Simulation summary

HSE12+SOC gives the Ni2AuSn2(11-20) surface (No. 156) (film 4.3 angstroms in thickness) a theoretical band gap of 0.00 eV.
r²SCAN predicts that the VRu4Ge3(100) surface (No. 139) (film 10.6 angstroms in thickness) (remark: doubtful) has a DOS within ~0.2 eV of E_F of 0.327 states/eV per atom.
HSE06 gives a neutral K-on-Rb antisite in RbKCd2As2 (P-3m1) (24-atom cell) a theoretical max. energy gap near E_F of 0.463 eV and a theoretical ε(lowest unoccupied) − ε(highest occupied) of 0.463 eV.
PBEsol predicts that the TiMo8(010) surface (No. 12) (film 4.4 angstroms in thickness) has a DOS within ~0.2 eV of E_F of 1.081 states/eV per atom.
r²SCAN+D3(BJ) gives a 2D slab of NbPo2H (No. 160) (2-layer stack) an EA of 3.50 eV.
PBEsol gives the Fe3Pt(0001) surface (No. 166) (film 4.3 angstroms in thickness) a work function of 4.53 eV.
r²SCAN predicts that the point defect Si_Ge in Ti5Ge3 (No. 193) (on 1 of 12 sublattice sites) has a DOS within ~0.4 eV of E_F of 0.668 states/eV per atom.
PBEsol predicts that the (11-20) surface of Y2ScN3 (P-3m1) (6.7 Å film) has an EA of 1.98 eV.
r²SCAN gives MgCd2Zn2Se5 (R3m) a direction-averaged hole mass m_h (harmonic mean) of 0.388 m0.
SevenNet-l3i5 (machine-learned potential) predicts that F substituting for O in Cs2KIrO6 (Fm-3m) (1 in 24) has a substitutional energy of -4.21 eV.
optB88-vdW predicts that the SrIrCuZn(11-20) surface (No. 160) (film 10.7 angstroms in thickness) has a work function of 3.74 eV.
PET-MAD-S 1.6 (machine-learned potential) predicts that Y4Lu4C3N (C2/m) has a mean atomic volume of 21.7 Å3/atom.
LDA predicts that the neutral point defect v_U in U2AsN2 (No. 164) (30-atom supercell) has a DOS within ~0.4 eV of E_F of 1.687 states/eV per atom, a spin polarization near E_F of 31.87 %, a total spin moment per cell of 7.729 Bohr magnetons and a maximum site-projected spin moment of 0.827 Bohr magnetons.
r²SCAN gives Y2InGaAl3N7 (No. 8) an enthalpy of mixing ΔH_mix from the Cm end members In3GaAl3N7 and Y3GaAl3N7 of -0.119 meV atom⁻¹.
PBEsol+D3(BJ) gives the neutral point defect Zn_Mg (site 2 of 2) in Mg2HgZn3Te6 (No. 156) (36 atoms per supercell, pure elements as reference) (remark: doubtful: it includes the strain energy of another functional's geometry) an energy of formation of 1.02 eV.
mBEEF gives MgCu4Sn-type MgYNi4 a DOS within ~0.4 eV of E_F of 0.751 states/eV per atom.